[HSE06 hybrid DFT] Pd5In2 in Cccm (remark: doubtful: it includes the strain energy of another functional's geometry): formation energy from the elements = -0.62 eV atom⁻¹
[r2SCAN-L] Cd5Se3Te3Zn in Pm: formation energy from the elements = -0.59 eV atom⁻¹
[evGW@r2SCAN] sodium carbonate (Na2CO3) in P6_3/mmc, (0001) plane strained biaxially by -1.5%, remaining dimensions unchanged: calculated electronic band gap = 7.27 eV
[HSE06 hybrid DFT] AsB3InP3 in Cm, (001) plane strained biaxially by +1%, remaining dimensions unchanged: calculated E_g (direct) = 0.937 eV
[GGA-PBEsol] AlNi4Ru3 in Pmmm: mean atomic volume = 11.9 Å^3/atom
[HSE06 hybrid DFT] rocksaline MgN2W: formation energy from the elements = -0.95 eV atom⁻¹
[r2SCAN meta-GGA] H2O4U in Cmce, biaxially strained by +1% in the (100) plane: static k value = 9.4
[DFT-LDA] B2NP in Amm2: calculated electronic band gap = 0.00 eV
[N12] O3PdTe in P2_1/m: optical absorption threshold at 10 per micron = 1.720 eV, spectral reflectance at 589 nm = 25.84 %, n at 589 nm = 2.826, extinction coefficient at 589 nm = 0.778, n at 193 nm = 1.820, extinction coefficient at 193 nm = 1.487
[GGA-PBEsol] Cd3Se2Te3Zn2 in Imm2: harmonic mean of the directional hole effective masses = 0.148 m₀
[r2SCAN meta-GGA] Ag4GePbSe2Te4 in Cm: theoretical density = 6.540 g cm⁻³, nearest-neighbor distance averaged over all atoms = 2.635 Å, unit cell dimension a = 7.397 Å, b-axis length = 13.64 Å, lattice parameter c = 7.181 Å, β angle of the conventional unit cell = 104.8 deg
[r2SCAN+D3(BJ)] S2Se4Zr3 in P3m1: harmonic mean of the directional hole effective masses = 0.294 m₀